Computed values

Rb2Zn2O3 (#12) by r2SCAN meta-GGA → net moment 0.0 μB per atom
Hf2Pd9Hg (#123) by r2SCAN meta-GGA → energy of formation -0.7 eV per atom
LaTeI (#62) by r2SCAN meta-GGA → net moment 0.0 μB per atom
V10Ge3Si3 (#42), wavelength: 800, thickness: 10 by DFT (PBEsol) → yellowness b* 2, chroma C* 2, share of sunlight that a flat surface absorbs 41 %, transmittance of daylight through a film 10 nm thick 19 %, width of the hyperbolic range of photon energy 0.00 eV, contrast of the reflectance between polarisations at 800 nm 0 points
Bi6IO12 (#148) by r2SCAN+rVV10 (remark: the magnetic order is undecided) → net moment 0.1 μB per atom
CeHf3O8 (#2) by r2SCAN meta-GGA → net moment 0.0 μB per atom
InZr4S8 (0001) surface (#166) by r2SCAN meta-GGA → work function 4.3 eV
MoZn3 (#139) by r2SCAN meta-GGA → computed band gap 0.0 eV
zinc silicate (#62) by HSE06 hybrid DFT → computed band gap 4.6 eV [observed: Zn2SiO4 (willemite, R-3): band gap 5.4 eV]
In2GeTe (#122) by r2SCAN meta-GGA → lattice thermal conductivity in its best direction at 300 K by the Boltzmann equation in r2SCAN 5.70 W/(m K)
InSiS3 (P-31m) by r2SCAN meta-GGA → energy of formation -0.7 eV per atom
TlYS2 (#166) by G0W0@r2SCAN (with r2SCAN's spin-orbit coupling added) → computed least direct gap by G0W0 with spin-orbit coupling 3.81 eV, computed excess of the least direct gap over the band gap by G0W0 with spin-orbit coupling 1.40 eV
V3MoO6 (#146), start: HSE06 by spin-polarised G0W0@HSE06 → margin from the conduction edge up to the lowest empty d level by G0W0 from HSE06 0.00 eV
Li2CdTiO4 (I-42m) by Boltzmann equation in r2SCAN → share of the lattice thermal conductivity that is tunnelling between modes at 300 K by the Boltzmann equation in r2SCAN 3.36 %, ratio of the best direction's lattice thermal conductivity to the worst's at 300 K by the Boltzmann equation in r2SCAN 1.35, lattice thermal conductivity in its worst direction at 300 K by the Boltzmann equation in r2SCAN 6.00 W/(m K), mean width of the phonons, as a share of their frequency, at 300 K by the Boltzmann equation in r2SCAN 2.08 %, mean lattice thermal conductivity at 300 K by the Boltzmann equation in r2SCAN 7.38 W/(m K), mean lattice thermal conductivity in r2SCAN at 300 K in grains of 20 nm 3.07 W/(m K)
Rh2Pt7 (#12) by r2SCAN+rVV10 → density 19.52 g/cm³, energy above competing phases 1 meV/atom, cohesive energy 6.08 eV/atom, states at Fermi level 1.27 per eV per atom
MgHfN2 (#141) by r2SCAN meta-GGA → density 8.61 g/cm³, energy above competing phases -156 meV/atom, cohesive energy 6.13 eV/atom
Tl2TcCl6 (#225) by r2SCAN meta-GGA → bulk modulus 19 GPa
Hf3SiO8 (I-42m), (100) surface by r2SCAN+rVV10 → surface energy 1.8 J/m²
Pb2In3Br7 (Cmc21), (111) surface by r2SCAN meta-GGA → surface energy 0.1 J/m²
Y3Te4 (C2/m) by r2SCAN+rVV10 → shear modulus 31 GPa, Young's modulus 77 GPa
CuHg2GaS4 (#82) by r2SCANh → computed least direct gap 0.83 eV, density 6.29 g/cm³, energy above competing phases 17 meV/atom
PdGa2 (110) surface (#225) by r2SCAN meta-GGA → surface energy 1.1 J/m²
LiAg3O4 (Cmmm), (001) surface by r2SCAN meta-GGA → surface energy 0.7 J/m²
Ba3GaGe3 (#44) by r2SCAN meta-GGA → volume 31 Å³ per atom